Calculated properties

compound	space group	system	theory	remark	result
wurtzite ZnS doped with 16.7% Cd on the cation sites	-	stress-free, one quasi-random Zn40Cd8S48 cell, uniform polarization reversal through the layered hexagonal structure	r²SCAN+rVV10	-	mean travel of the anions relative to the cations 1.583 Å; effective charge of an anion over its travel -1.98 e
Cl interstitial in amorphous In-Zn-O (In:Zn = 2:1)	-	mean over sites	HSE06 (relaxed in HSE06)	a learned potential made the glass; not checked against measurements; a lower hop is often missed; one hop doesn't show how mobile it is	lowest single-hop barrier (charge -1, Cl moves to another place) 1.38 eV
IrO$_{2}$	P4$_{2}$/mnm	hafnium diffusion by exchange with a vacancy, on Ir's site, paired with a vacancy of Ir	DFT-r2SCAN	not checked against measurements; a structure wasn't relaxed in its final electronic state; activation energies built on it missed their lab check	migration barrier (along [001]) 4.89 eV; upper bound on the migration barrier (in all three dimensions) 4.98 eV; top of the highest hop in which the guest moves (above the lowest guest-vacancy pair) 2.95 eV
V_O+N near the a-Al$_{2}$O$_{3}$/SnO(001) interface	-	1.1 Å into the amorphous Al2O3 from interface 1	HSE06+D3(BJ)	one site in one model; not checked against measurements	binding energy (positive if bound) relative to a free N atom (Fermi level at the VBM of SnO) 6.24 eV; binding energy (positive if bound) relative to a free N atom (Fermi level at mid-gap of SnO) 6.36 eV; binding energy (positive if bound) relative to a free N atom (Fermi level at the CBM of SnO) 6.48 eV
wurtzite AlN	P6$_{3}$mc	Li$_{Al}$	DFT-HSE06	-	distance from the Li atom to its nearest neighbour, N (charge +1) 1.89 Å; displacement of the Li atom from the lattice site (charge +1) 0.13 Å
Mo	Im-3m	Re on Mo's site at the ⟨100⟩ edge dislocation, Burgers vector ⟨100⟩, line along ⟨011⟩, glide plane (011), one defect per 8.9 Å of line	RPBE on PBEsol geometries	the same calculation in r2SCAN missed its lab check in other metals	binding energy to the dislocation (positive if they attract) 0.47 eV
wurtzite AlN co-doped with Zn (8.33% of cation sites) and Ti (8.33% of cation sites)	-	(0001) film at +3% biaxial strain, one quasi-random Al40Zn4Ti4N48 cell, lowest unconstrained path found for polarization reversal in 48 formula units	DFT (LDA)	not checked against measurements	switching barrier 67.3 meV per formula unit
amorphous In-Zn oxide (In:Zn = 1:3)	-	Zn atom (neighbours O at 1.95, 1.98 and 2.02 Å; H at 1.76 Å; nearest metal Zn at 2.90 Å; 1.76 Å from the defect) at an O vacancy holding two H (charge +2; as one H on metal and a hydroxyl; the missing O was bonded to 4 Zn; nearest metals Zn at 1.9 Å, Zn at 1.9 Å, Zn at 2.1 Å, Zn at 3.2 Å and Zn at 3.4 Å)	LAK ΔSCF on r²SCAN geometries	not checked against measurements; a learned potential made the glass; without the cell's charged background, about 0.2 eV higher per unit of positive charge	core-level Zn 2p binding-energy shift (relative to its element's mean in the defect-free film) 0.71 eV
zinc-blende SiGe	-	B$_{Ge}$–P$_{Si}$, an ordered alloy, charge 0, C3v symmetry, local vibrational mode: the 2nd highest of 5	DFT-r2SCAN	-	share of the mode's kinetic energy (on the defect's B) 0.77; share of the mode's kinetic energy (on a Si 2.12 Å from the defect's B, the highest in share of 3 such) 0.06; share of the mode's kinetic energy (on a Si 2.12 Å from the defect's B, the 2nd highest in share of 3 such) 0.06; share of the mode's kinetic energy (on a Si 2.12 Å from the defect's B, the 3rd highest in share of 3 such) 0.06; share of the mode's kinetic energy (on the defect's P) 0.05; angle of the motion from a ⟨111⟩ direction (for the defect's B) 0 degrees
reaction HCOOH* → COOH* + H* on Ir(211) precovered with 1.6 hfac per nm²	-	1.82 nm² cell, hfac: hexafluoroacetylacetonate	rev-vdW-DF2	this method missed its lab check on clean surfaces' barriers; the barrier may be too high, as the path starts above the reactants' lowest state; the path may rise further; any barrier to entering the layer is left out; only an estimate, as no saddle converged	energy of the transition state relative to the gas-phase reactant -0.89 eV
Co	P6$_{3}$/mmc	carbon hopping between interstitial positions, ferromagnetic, at the highest saddle for diffusion within the (001) plane, C next to 6 Co	RPBE	-	Bader charge of C -0.85 e; Bader volume of C 7.9 Å³; magnetic moment of C 0.10 μB; change in total magnetic moment from the perfect crystal -2.3 μB
bare (100) face of TiN	-	C atom (in C11H10Co2O5; bonded to 2 C and 2 Co) of the adsorbed product of the step CCTBA → CO* + C11H10Co2O5* (CCTBA dissociates at its Co-C bond), coverage 0.86 per nm²	r²SCAN on r²SCAN+rVV10 geometries	the product may have lower forms	Bader charge of C (ground state) -0.40 e
InGaZnO$_{4}$ (R3m) with [W_Zn] = 7.7×10²⁰ cm⁻³ (6.25% of all Zn sites)	-	crystal with Ga and Zn in separate layers, periodic array of neutral dopants, at the undoped r2SCAN lattice, site symmetry 3m, no spin-orbit coupling	DFT-r2SCAN	not checked against measurements	Fermi level above the conduction band edge (undoped host with as many electrons in rigid bands) 1.415 eV; density of states at the Fermi level (undoped host with as many electrons in rigid bands) 2.2e+21 per eV per cm³
Ru at the coincidence boundary between W (001) and TiN (001)	-	one solute atom per 0.80 nm², matched at 8:9 surface cells, rotated by 45°, TiN strained by -0.2% and -0.2%	DFT-PBEsol	the same calculation in r2SCAN missed its lab check; an idealized interface, with no sites tried inside the TiN	Rice-Wang change in the work of separation per solute atom (negative if embrittling) (solute on the W fracture surface) -0.27 eV
hydroxylated monoclinic ZrO2(-111), with 4.5 bridging OH per nm²	-	C atom (bonded to 3 C and Hf; one of 2 alike) of intact adsorbed Hf(MeCp)2Me(OMe), coverage 0.75 per nm²	PBEsol ΔSCF on r²SCAN+rVV10 geometries	not checked against measurements	core-level C 1s binding-energy shift (relative to C bonded to 3 C and Hf in gaseous Hf(MeCp)2Me(OMe)) -0.66 eV
amorphous mixed oxide of indium, gallium and zinc in the atomic proportions 1:3:2	-	Ga atom (neighbours O at 1.78, 1.82 and 1.83 Å; nearest metal Zn at 2.65 Å; 1.9 Å from the defect) at an O vacancy with one H 4.2 Å away (charge 0; as H on metal; the missing O was bonded to 2 In and 1 Ga; the metals nearest to the vacant site are Ga at 1.9 Å, Zn at 1.9 Å, Zn at 2.3 Å, In at 3.1 Å and Ga at 3.8 Å)	HSE06 on r²SCAN geometries	a learned potential made the glass; this form is never the stable one in HSE06	net s spin on the atom (in its PAW sphere) 0.034 electrons; net p spin on the atom (in its PAW sphere) 0.055 electrons; net d spin on the atom (in its PAW sphere) 0.018 electrons
amorphous Ga-Zn-O with Ga:Zn = 5:1	-	O atom (bonded to 3 Ga; 3.75 Å from the defect) at an O vacancy with one H 2.0 Å away (charge -1; as H on metal; the missing O was bonded to 3 Ga; the metals nearest to the vacant site are Ga at 1.2 Å, Ga at 1.5 Å, Ga at 2.9 Å, Ga at 3.3 Å and Ga at 3.5 Å)	DFT-r2SCAN	not checked against measurements; a learned potential made the glass; metals trap two of the electrons; includes a lasting rearrangement of the glass; without the cell's charged background, about 0.2 eV higher per unit of positive charge; with the core hole its sign may differ	initial-state O 1s binding-energy shift (relative to its element's mean in the defect-free film) -1.01 eV; initial-state O 1s binding-energy shift (relative to the same atom without the defect) -1.03 eV
reactant complex of the gas-phase reaction Mo(cyclo[CH2CHCHCHCHCHCH])(CO)2 + Si(NH2)(OSiH3)3 → MoH(NHSi(OSiH3)3)(cyclo[CH2CHCHCHCHCHCH])(CO)2	-	singlet; second reactant: a molecular model of an amino group on oxide; surface modeled: silicon oxynitride	r²SCAN-D4//ωB97X-D3(BJ)	not checked against measurements	enthalpy at 298 K relative to the separated reactants -123.3 kJ/mol
α-In$_{2}$Se$_{3}$-type monolayer AlInTe$_{3}$ (Te-Al-Te-In-Te, bottom to top)	-	relaxed from a polar start, fourfold metal below and sixfold above	r²SCAN+rVV10	not checked against measurements; another form is lower than the polar one	calculated band gap 0.89 eV
aqueous [Mn(H2PO4)2(H2O)4]	-	octahedral, sextet, ligand bound by 2 phosphoryl O, protonated at phosphoryl O ×4; ligand, in any protonation state: phosphate	B3LYP-D4/C-PCM with no outer waters	-	shortest bond length from Mn to the ligand's phosphoryl O 2.157 Å; longest bond length from Mn to the ligand's phosphoryl O 2.202 Å; shortest bond length from Mn to water 2.220 Å; longest bond length from Mn to water 2.272 Å
α-Al2O3	R-3c	Ga on Al's site next to Mg on Al's site, charge +1, spin 1, about C1 symmetry, nucleus: O with 3 Al at 1.83 to 1.92 Å and 1 Mg at 1.96 Å, 4.24 Å from the atom with the most spin	r²SCAN on HSE06 geometries	in a test radical the isotropic part was over 25% off the all-electron value	isotropic ¹⁷O hyperfine coupling a -7.47 MHz; axial ¹⁷O hyperfine coupling b (A∥ = a + 2b) -8.78 MHz
3-atom Ni nanocluster on the clean (10$\bar{1}$0) face of wurtzite-type ZnO	-	-	r²SCAN+rVV10	this method missed its lab check; reactions weren't searched for, so a lower one may exist	energy of a form that breaks surface bonds, relative to the lowest intact form -0.38 eV
homogeneous gas-phase protolytic reaction between InHF$_{2}$ and H$_{2}$ producing InH$_{2}$F and HF	-	-	transition-state theory with Eckart tunneling on ωB97M-V//ωB97X-D3(BJ)	this method missed its lab check on rates	log10 of the reaction probability per collision (100 °C, high-pressure limit) -13.7; log10 of the reaction probability per collision (200 °C, high-pressure limit) -11.5; log10 of the reaction probability per collision (300 °C, high-pressure limit) -10.0; log10 of the reaction probability per collision (400 °C, high-pressure limit) -9.0
3C-SiC	-	Cu$_{C}$, charge +2, 1 unpaired electron	PBEsol (partly with r²SCAN force constants) + T-matrix	not checked against measurements; the defect's scattering is probably a little low; a charged defect's resonance can depend on the cell's size; leaves out scattering by the defect's spin or reorientation; rough, as its electronic state depends on the k-points; sensitive to a small gap between the defect's levels	lowest resonant phonon-scattering frequency (sharp or broad, from the scattering phase shifts) 2.6 THz